Calculated properties

In2TeS, sheet / r2SCAN+D3(BJ) (remark: doubtful) / CBM depth below vacuum 4.1 eV
rock-salt PbSe(001) surface, 12.5 Å thick / DFT-HSE06 / CBM depth below vacuum 3.3 eV; vs lab value: PbSe (Fm-3m): electron affinity 4.2 eV